Simulation summary

ωB97M-V with measured sublimation enthalpies and rev-vdW-DF2's formation energy of the solid predicts that the reaction MoO2Br2(g) + 5 Si2Cl6(g) + 2 H2(g) → MoSi2(s) + 1/2 SiBr4(g) + 15/2 SiCl4(g) + 2 H2O(g) (remark: this method missed its lab check) has a ΔH_rxn(298 K) of -4.97 eV. ωB97M-V with measured sublimation enthalpies predicts that the reaction Ni(EtCp)2(g) + 5/2 (CH3)3CNH2(g) → Ni(s) + 43/4 C2H4(g) + 5/2 HCN(g) (remark: this method missed its lab check) has a ΔH_rxn(298 K) of 10.56 eV. ωB97M(2) with measured sublimation enthalpies predicts that the reaction Ir(acac)3(g) + 3/4 B2H6(g) → Ir(s) + 3/2 BH2OC(CH3)(CHC(CH3)(O))(g) + 3 C2H4(g) + 3/2 CO2(g) (acac: acetylacetonate) (remark: the same calculation in ωB97M-V missed its lab check) has a ΔH_rxn(298 K) of -0.08 eV. ωB97M-V with measured sublimation enthalpies and rev-vdW-DF2's formation energy of the solid predicts that the reaction Ni(tmeda)Cl2(g) + 8/3 SiH3CH3(g) → NiSi2(s) + tmeda(g) + 2/3 SiHCl3(g) + 4/3 C2H4(g) + 5 H2(g) (tmeda: tetramethylethylenediamine) (remark: this method missed its lab check) has a ΔH_rxn(298 K) of 0.60 eV. ωB97M-V with measured sublimation enthalpies and rev-vdW-DF2's formation energy of the solid gives the reaction 5 Ti(CH3CH(CH3)O)4(g) + 3 Si2H6(g) → Ti5Si3(s) + 20 CH3C(CH3)O(g) + 13 H2(g) + 3 SiH4(g) (remark: this method missed its lab check) a ΔH_rxn(298 K) of 22.80 eV. ωB97M(2) with measured sublimation enthalpies and rev-vdW-DF2's formation energy of the solid gives the reaction Sc(Me-amd)Cp2(g) + 4 SiH2I2(g) → ScSi(s) + 3 SiI2(g) + 6 C2H2(g) + 2 HCN(g) + 13/2 H2(g) + 2 I(g) (Me-amd: N,N'-dimethylacetamidinate) (remark: the same calculation in ωB97M-V missed its lab check) a ΔH_rxn(298 K) of 24.86 eV. ωB97M-V with measured sublimation enthalpies and rev-vdW-DF2's formation energy of the solid gives the reaction Ni(iPr-amd)2(g) + 1/3 Si3H8(g) → NiSi(s) + 2 CH3CH(CH3)NCHCH3(g) + 4/3 CH3CCH(g) + 2 HCN(g) + 11/3 H2(g) (iPr-amd: N,N'-diisopropylacetamidinate) (remark: this method missed its lab check) a ΔH_rxn(298 K) of 4.54 eV. ωB97M-V with measured sublimation enthalpies predicts that the reaction W(C6H6)2(g) + 3 NH3(g) → W(s) + 9/2 C2H4(g) + 3 HCN(g) (remark: this method missed its lab check) has a ΔH_rxn(298 K) of 3.72 eV. ωB97M-V with measured sublimation enthalpies and rev-vdW-DF2's formation energy of the solid predicts that the reaction Cu(P(CH3)3)(acac)(g) + [AlI3]2(g) + 2 H2(g) → CuAl(s) + Al(acac)I2(g) + P(CH3)3(g) + 4 HI(g) (acac: acetylacetonate) (remark: this method missed its lab check) has a ΔH_rxn(298 K) of 1.79 eV. ωB97M(2) with measured sublimation enthalpies and rev-vdW-DF2's formation energy of the solid predicts that the reaction 6 [AlH(CH3)2]2(g) + 1/2 [ScCl3]2(g) → Al3Sc(s) + 6 Al(CH3)3(g) + 3 Al(CH3)2Cl(g) + 6 H2(g) (remark: the same calculation in ωB97M-V missed its lab check) has a ΔH_rxn(298 K) of 3.49 eV. CCSD(T) with measured sublimation enthalpies gives deposition of solid Mo from gaseous MoF6 and SiH4 by MoF6 + 3 SiH4 → Mo + 3 SiF2 + 6 H2, with all other species gaseous a ΔH_rxn(298 K) of -4.32 eV. ωB97M-V with measured sublimation enthalpies and rev-vdW-DF2's formation energy of the solid predicts that the reaction 3 MoI4(g) + 2 SiH3N(CH3)2(g) → Mo3Si(s) + SiI4(g) + 2 CH3NCH2(g) + 8 HI(g) (remark: this method missed its lab check) has a ΔH_rxn(298 K) of -2.14 eV.